DFT results

In2GaAl3P3As3 (#8), (010) slab, d_slab = 6.1 Å; r2SCAN meta-GGA; ionization potential (IP): 5.48 eV
alpha-cristobalite silica (#92), (001) slab, d_slab = 8.8 Å; HSE06@PBE; ionization potential (IP): 9.45 eV [expt.: SiO2 (amorphous): ionisation energy = 9.4 eV]
Al2PAs (#156), (11-20) slab, d_slab = 7.9 Å; DFT (PBE); ionization potential (IP): 5.66 eV
strontium chloride (SrCl2) (#58), (100) slab, d_slab = 16.5 Å; DFT (PBEsol); ionization potential (IP): 7.53 eV